Computed values

Ge(110) surface with all other surface sites capped by H, reaction SnH3* → SnH* + H2(g) (elimination from an adsorbed fragment; the group's H leaves with one of its own H atoms) at two bonded surface atoms (Ge-SnH3 and Ge-H), 1.36 nm² cell by transition-state theory on HSE06-D3(BJ)//r2SCAN+rVV10 (remark: not checked against measurements; a higher saddle may lie on the way; the surface rearranged as it relaxed) -> log10 of the rate constant of crossing the barrier in s⁻¹ (300 °C) 0.4, log10 of the rate constant of crossing the barrier in s⁻¹ (400 °C) 2.3, log10 of the rate constant of crossing the barrier in s⁻¹ (500 °C) 3.7
hydroxylated α-cristobalite SiO2(101) with 4.9 single silanols per nm², reaction O-Hf(NEtMe)3* + H2O + H2O → O-Hf(NEtMe)2(OH)* + HNEtMe + H2O (co-reactant's ligand exchange; following O-H* + Hf(NEtMe)4 → O-Hf(NEtMe)3* + HNEtMe; the grafted Hf is bonded to one O and one OH of the surface), 1.63 nm² cell by transition-state theory on rev-vdW-DF2//r2SCAN+rVV10 (remark: r2SCAN+rVV10 missed its lab check on barriers; the products lie above the transition state) -> log10 of the rate constant of crossing the barrier in s⁻¹ (from the adsorbed state, 100 °C) 7.5, log10 of the rate constant of crossing the barrier in s⁻¹ (from the adsorbed state, 200 °C) 8.3, log10 of the rate constant of crossing the barrier in s⁻¹ (from the adsorbed state, 300 °C) 8.8, log10 of the rate constant of crossing the barrier in s⁻¹ (from the adsorbed state, 400 °C) 9.1
otherwise H-covered Si(001)-2×1, strained by +1.5% in its plane, reaction Cl* + H* → HCl(g) (recombinative desorption; both atoms leave one Si atom) with both atoms from the first of two neighbouring top atoms that aren't dimerised (SiH-Cl and SiH-H), 2.44 nm² cell by transition-state theory on rev-vdW-DF2//r2SCAN+rVV10 (remark: r2SCAN+rVV10 missed its lab check on barriers) -> log10 of the rate constant of crossing the barrier in s⁻¹ (400 °C) -4.1, log10 of the rate constant of crossing the barrier in s⁻¹ (600 °C) 0.1, log10 of the rate constant of crossing the barrier in s⁻¹ (800 °C) 2.7, log10 of the rate constant of crossing the barrier in s⁻¹ (1000 °C) 4.4
clean Si(001)-2×1 with a single Sb atom at the nearest non-bonded equivalent surface site, reaction SiH4(g) → SiH3* + H* (dissociative adsorption) at the two atoms of one dimer (bare Si and bare Si), 2.36 nm² cell by transition-state theory on rev-vdW-DF2//r2SCAN+rVV10 (remark: r2SCAN+rVV10 missed its lab check on barriers) -> log10 of the rate constant of crossing the barrier in s⁻¹ (from the adsorbed state, 800 °C) 10.6